Calculated properties

At the optPBE-vdW level, In$_{2}$Cu$_{2}$Te$_{3}$S [C2] shows a mixing enthalpy with respect to I$\bar{4}$2d CuInS$_{2}$ and I$\bar{4}$2d CuInTe$_{2}$ of 17.63 meV per atom.
At the optPBE-vdW level, Cu2In2TeS3 [C2] shows a mixing enthalpy with respect to I$\bar{4}$2d CuInS$_{2}$ and I$\bar{4}$2d CuInTe$_{2}$ of 24.73 meV per atom.